| Crystal | Case | Method | Remark | Result |
|---|---|---|---|---|
| near-interfacial H_i defect in the a-HfO2/single-layer MoS2 heterostructure | 0.4 Å into the monolayer MoS2 from interface 2, bonded to 1 O at charge +1, bonded to 1 Hf at charge -1 | HISS | one site in one model; one charge is only metastable; the same calculation in HSE06 missed its lab check | trap energy above the valence band of 1L MoS2, +1/0 transition 4.40 eV; trap energy above the valence band of 1L MoS2, +1/-1 transition 3.22 eV |
| interstitial O near the interface of amorphous Al2O3 on monolayer MoS2 | 5.5 Å into the amorphous Al2O3 from interface 1, bonded to 2 Al + 1 O at charge +1, bonded to 3 Al at charge -2 | r2SCAN+rVV10 | one site in one model; the glass itself may hold the carrier; not converged with the cell's size; its depth differs with its charge; the same calculation in HSE06 missed its lab check | trap energy above the valence band of 1L MoS2, 0/-2 transition 0.66 eV |
| O vacancy near the interface of amorphous SiO2 on single-layer MoS2 | 7.5 Å into the amorphous SiO2 from interface 1, at a site bonded to 2 Si | HSE06+D3(BJ) | one site in one model; one charge is only metastable; this method missed its lab check | trap energy above the valence band of 1L MoS2, +1/0 transition -1.43 eV; thermodynamic (+1/0) charge-state transition level below the CB minimum of single-layer MoS2 3.55 eV; thermodynamic transition level ε(+1/0) relative to the valence band maximum of amorphous SiO2 1.31 eV; trap level (+1/0) below EC of a-SiO2 6.17 eV |